DFT results

According to the Bethe-Salpeter equation (on r2SCAN's bands), monoclinic Nd2AlTiO5N (space group P21/m, #11) (gap: G0W0) has a BSE-calculated electron–hole binding energy of the lowest-lying spin-singlet exciton of 0.560 eV, a first bright exciton energy above S1 of 472 meV, an energy of the first non-dark singlet exciton relative to the lowest singlet of 0.000 meV and an E(S1) − E(T1) of 122.6 meV.
According to the Bethe-Salpeter equation (on r2SCAN's bands), Te4O9 (space group P-3) has a BSE-calculated electron–hole binding energy of the lowest-lying spin-singlet exciton of 0.686 eV, an energy of the first non-dark singlet exciton relative to the lowest singlet of 1 meV and an E(S1) − E(T1) of 268.9 meV.
At the the Bethe-Salpeter equation (on r2SCAN's bands) level, monoclinic KSbS2 (space group C2/c, #15) shows a BSE-calculated electron–hole binding energy of the lowest-lying spin-singlet exciton of 0.309 eV, a first bright exciton energy above S1 of 152 meV, an energy of the first non-dark singlet exciton relative to the lowest singlet of 152 meV, a total oscillator strength density of the lowest-lying bright exciton of 0.34 per nm³, a polarization-maximized oscillator strength of the lowest bright excitonic transition of 1.0 per nm³ and an E(S1) − E(T1) of 131.4 meV.
According to the Bethe-Salpeter equation (on r2SCAN's bands), double perovskite Sr2MgTeO6 (space group I4/m, #87) (gap: G0W0) has a BSE-calculated electron–hole binding energy of the lowest-lying spin-singlet exciton of 0.583 eV, an energy of the first non-dark singlet exciton relative to the lowest singlet of 583 meV and an E(S1) − E(T1) of 225.7 meV.